crystal, case, functional, remark, net Bader charge on the adsorbate's original atoms [e], work function change on adsorption [eV]
Br2 adsorbed on bare RuAl(110), "coverage 1.00 per nm², reacted: split into 2 × Br (on Ru), 1 Br-Br bond opened", r2SCAN+rVV10, -, -0.87, 0.06
WCl6 adsorbed on the bare (110) facet of W, "coverage 0.88 per nm², reacted: split into WCl4 (on W) and 2 × Cl (on W), 2 W-Cl bonds opened", r2SCAN+rVV10, -, -2.74, -0.53
SiI4 adsorbed on the bare (111) facet of Rh, "coverage 1.01 per nm², reacted: split into SiI (on Rh) and 3 × I (on Rh), 3 I-Si bonds opened", r2SCAN+rVV10, -, 0.68, -0.62
O3 on clean Ta-terminated θ-TaN(0001), "coverage 1.12 per nm², reacted: split into 3 × O (on Ta), 2 O-O bonds opened", r2SCAN+rVV10, "the surface is metastable, as it has a lower form", -3.69, -0.09